Computed values

Crystal & Theory & Remark & Result \\
\hline
cubic cadmium oxide (100) with a rhombohedral barium hexafluorostannate (10-10) overlayer & r2SCAN+rVV10 & - & W$_{sep}$ 0.415 J m-2; minimum interfacial distance 2.29 Å; interfacial dipole shift 0.475 eV \\
orthorhombic lanthanum chromite (100)/orthorhombic BaSiN$_{2}$ (010) interface & r2SCAN+rVV10 & - & W$_{sep}$ 0.707 J m-2; minimum interfacial distance 2.64 Å; interfacial dipole shift 1.84 eV \\
ZrSi on Si(111), with segregated H & r2SCAN with HSE06 band edges & this method failed a lab check: a barrier's change on adding atoms & Schottky barrier to the conduction band 0.178 eV; Schottky barrier to the valence band 0.941 eV \\
hexagonal ZnO (10$\bar{1}$0) covered by hexagonal YCuO$_{2}$ (11$\bar{2}$0) & r2SCAN+rVV10 & - & W$_{sep}$ 1.57 J m-2; minimum interfacial distance 1.99 Å; interfacial dipole shift -0.770 eV \\
Im-3m Ta(110) on Pnma LaRhO3(100), fit 2 & r2SCAN+rVV10 with HSE06 band edges & this method failed a lab check: a barrier's change between two metals on one substrate & Schottky barrier to the conduction band 0.504 eV; Schottky barrier to the valence band 1.64 eV \\
hexagonal BN (0001) covered by cubic Yb (111) & r2SCAN+rVV10 & this method failed a lab check: work of separation & W$_{sep}$ 0.277 J m-2 \\
film of rhombohedral GeSb$_{2}$Te$_{4}$ (0001) on trigonal Ag$_{2}$BaS$_{2}$ (0001) & r2SCAN+rVV10 with HSE06 band edges & - & valence-band offset (film minus the substrate) 0.476 eV; conduction-band offset (film minus the substrate) -1.28 eV \\
film of tetragonal Rb$_{2}$CaH$_{4}$ (001) on trigonal SiO$_{2}$ (01$\bar{1}$1) & r2SCAN+rVV10 with HSE06 band edges & - & valence-band offset (film minus the substrate) 1.95 eV; conduction-band offset (film minus the substrate) -1.49 eV \\
MoTeSe/Mo$_{0.25}$W$_{0.75}$Te$_{2}$ van der Waals heterostructure & HSE06 with r2SCAN's spin-orbit shift & - & calculated band gap E$_{g}$ of the bottom layer 1.22 eV; calculated band gap E$_{g}$ of the top layer 1.59 eV \\
hexagonal Ti (0001) contact to columbite MgNb$_{2}$O$_{6}$ (010), coincidence cell 2 & r2SCAN+rVV10 with HSE06 band edges & this method failed a lab check: a barrier's change between two metals on one substrate & Schottky barrier to the conduction band 0.814 eV; Schottky barrier to the valence band 4.37 eV \\
cubic C (110) covered by InSe (0001) (P6$_{3}$/mmc) & r2SCAN+rVV10 & - & minimum interfacial distance 3.15 Å \\
hexagonal AlN (10$\bar{1}$0) covered by cubic BP (100), coincidence cell 3 & r2SCAN+rVV10 & - & minimum interfacial distance 1.70 Å \\
Sb on GaAs (110) & DFT-r2SCAN & - & γ$_{int}$ 0.599 J m-2 \\
Fm-3m TbAs(100) on P63/mmc CaIn2P2(0001) & r2SCAN+rVV10 with HSE06 band edges & this method failed a lab check: a barrier's change between two metals on one substrate; 4f levels left out & Schottky barrier to the conduction band 1.06 eV; Schottky barrier to the valence band 0.0822 eV \\
trigonal SrMg$_{2}$As$_{2}$ (0001) covered by TiSi$_{2}$ (111) (Fddd), coincidence cell 4 & r2SCAN+rVV10 & - & minimum interfacial distance 2.51 Å; interfacial dipole shift 1.45 eV \\
tetragonal Sr$_{2}$Nb$_{5}$O$_{9}$ (001) contact to orthorhombic BaCu$_{2}$Se$_{2}$ (100) & r2SCAN+rVV10 with HSE06 band edges & this method failed a lab check: a barrier's change between two metals on one substrate & Schottky barrier to the conduction band 0.0987 eV; Schottky barrier to the valence band 1.59 eV \\